First-principles data

With r2SCAN, we obtain for Cu2Co2In3Sn in Pmm2 (remark: doubtful: the result may have an error that comes from the set-up or the analysis) a mean distance from the Co site to its first shell of neighbours of 2.752 Å.